Computed values

SnSeS [Pc] (2 + 2 superlattice) was studied in DFT-HSE06, where its electron effective mass equals 0.34 electron masses.
YBiIn<sub>2</sub>O<sub>6</sub> [No. 187] (2 + 2 superlattice) was studied in mBJ, where its electron effective mass equals 0.69 electron masses.
Within DFT-PBEsol, magnesium cyanamide (MgCN<sub>2</sub>) [No. 166] is found to have an electron effective mass of 0.95 electron masses.
Mg<sub>2</sub>Cd<sub>2</sub>SSe<sub>3</sub> [No. 8] was studied in DFT-PBEsol, where its electron effective mass equals 0.13 electron masses.
Within DFT-r2SCAN, CsRbHfF<sub>4</sub>Br<sub>2</sub> [No. 10] (2 + 2 superlattice) is found to have an electron effective mass of 2.58 electron masses.
Within vdW-DF-C09, LuHBr2 [P63/mmc] (remark: doubtful) is found to have an electron effective mass of 0.78 electron masses.
Within WC, LaScAg<sub>2</sub>Cd<sub>2</sub>P<sub>4</sub> [No. 156] (1 + 1 superlattice) is found to have an electron effective mass of 0.46 electron masses.
Within DFT-r2SCAN, RbCsKCu₃P₂ [R3̄m, no. 166] (2/2 superlattice) is found to have an electron effective mass of 0.48 electron masses.
3C-silicon carbide [No. 216] was studied in DFT-HSE06, where its electron effective mass equals 0.28 electron masses. Experiment gives it an electron mass of 0.31 m_e (zincblende).
Within DFT (LDA), Mg<sub>3</sub>ZnS<sub>2</sub>Te<sub>2</sub> [No. 25] is found to have an electron effective mass of 0.19 electron masses.
Within mTASK, K6OSeS [P3m1] (1 + 1 superlattice) is found to have an electron effective mass of 0.58 electron masses.
Cu2AlGaO4 [P2/m] (1 + 1 superlattice) was studied in TPSS, where its electron effective mass equals 0.57 electron masses.